1. MnCoB2 [Pmn21], +1.6% uniaxial strain along [100]: PBE density of states within about 0.2 eV of the Fermi level 0.498 states/eV per atom, spin polarisation near the Fermi level -49.91 %, largest spin moment on one atom 1.769 μB, energy relative to the unstrained cell 2.166 meV/atom, uniaxial stress, positive in tension 5.487 GPa
2. bct Sn [I4/mmm]: PBE+D3(BJ) density of states within about 0.2 eV of the Fermi level 0.533 states/eV per atom, mean Fermi velocity 15.44 10⁵ m/s